Q: What does LDA give for tetragonal GaBAs₂ in P4̄m2, #115 (remark: doubtful: the cell and its end members may not have kept one structure)?
A: The mixing energy relative to BAs and GaAs in the F4̄3m structure is 190.7 meV/atom.